Task: estimate the HSE06 on r2SCAN+rVV10 geometries result for zinc blende Al0.75Sc0.25N with Ca on 2.08% of the cation sites and Zr on 2.08% of the cation sites (stress-free, one quasi-random Al34Sc12ZrCaN48 cell) (remark: this method missed its lab check).
Answer: calculated VBM–CBM gap (counting any defect levels) 3.45 eV

Task: estimate the HSE06 on r2SCAN+rVV10 geometries result for the polar Pca2₁ phase of ZrO2 with 6.25 cat.% Ti ((001) film, -2% biaxial strain, Zr30Ti2O64 SQS cell, homogeneous polarization switching with polar and spacer layers interchanged).
Answer: calculated VBM–CBM gap (at the transition state) 4.79 eV

Task: estimate the HSE06 on r2SCAN+rVV10 geometries result for the polar Pca2₁ phase of Hf0.5Zr0.5O2 with 3.12 cat.% Te (σ = 0, Zr16Hf15TeO64 SQS (one configuration), homogeneous P reversal through P4_2/nmc).
Answer: calculated VBM–CBM gap (at the transition state) 4.81 eV

Task: estimate the HSE06 on r2SCAN+rVV10 geometries result for antipolar Pbca ZrO2 co-doped with 12.5% La and 6.25% Ce on the cation sublattice and charge-compensated by 3.12% vacancies on the O sublattice (zero external stress, random alloy modelled by one Zr26La4Ce2O62 SQS) (remark: not checked against measurements; the antipolar phase is strongly distorted).
Answer: calculated VBM–CBM gap (counting any defect levels) 3.56 eV